[HSE06] K2Sb4O11 [C2/m]: magnetic moment per atom = 0.0 μ_B/atom
[r²SCAN+rVV10] CsNbCl6 [C2/c]: bulk elastic modulus = 15 GPa
[AMSET without the carriers' screening of phonons (r²SCAN's bands fitted to HSE06's, with spin-orbit coupling)] Cs2RbAg3P2 [R-3m]: AMSET-calculated hole mobility μh at 600 K = 1 cm²/(V s), peak thermoelectric power factor (PF) for holes calculated with AMSET at 600 K = 3.5 μW/(cm K²), p-type Seebeck coefficient S (10¹⁹ cm⁻³, 600 K, AMSET) = 533 uV/K, ZT_max (p-type, T = 600 K, κph assumed) = 0.20, hole mobility μh at 600 K along the second-highest-mobility axis (AMSET) = 1 cm²/(V s), polar optical phonon scattering rate of holes in the pure crystal at 600 K = 632.5 per ps
[PBEsol] YCrB4 [Pbam]: ρ = 5.35 g/cc, energy relative to competing phases = -86 meV/atom; vs lab value: density = 5.14 g/cm³ (YCrB4 type)
[r2SCAN] Nd2Rh4Sn3 [Cmce], (1 1 1) surface: surface energy = 1.2 J m-2
[Boltzmann equation in the hybrid HSE06] Cd3BeSe4 [I-42m]: coherence (tunnelling) conductivity normalised to total κL at 300 K (HSE06 + BTE) = 1.72 %, max/min LTC anisotropy at 300 K (DFT-HSE06 + BTE) = 1.10, lattice thermal conductivity along the least conductive direction at 300 K (BTE, HSE06) = 5.32 W/(m K), average phonon linewidth-to-frequency ratio at 300 K from the Boltzmann transport equation with HSE06 = 1.00 %, κl,avg (HSE06, T = 300 K) = 5.66 W/(m K)
[r2SCAN] Ti5Sn2 [C2/m], (001) surface: surface energy = 1.6 J m-2
[HSE06] breyite (CaSiO3) [P-1]: calculated VBM–CBM gap = 6.7 eV
[r2SCAN] ScNiGa3 [Pnma]: second-highest principal plasma energy divided by the highest = 0.59, planar-surface αs = 43 %, T_vis (daylight, 200 nm thick film) = 0.00 %, localised surface plasmon Q factor (−ε1/ε2) for 555 nm light = 0.00, R(555 nm) = 49 %, reflectance difference between polarizations at 555 nm = 4 points
[perturbation theory (r²SCAN)] InGeTe3 [R-3], temperature: 900, bands: hse06, carriers: electrons, doping: 19: AMSET input high-frequency relative permittivity = 11.8
[r2SCAN] CuMnGaS3 [Cm], (0 1 0) surface: surface energy = 0.5 J m-2
[r2SCAN] sphalerite ZnSe, (1 0 0) surface: surface energy = 0.6 J m-2; vs lab value: ZnSe (F-43m): surface energy = 0.6 J/m² ((110) face, fracture energy, fracture experiments)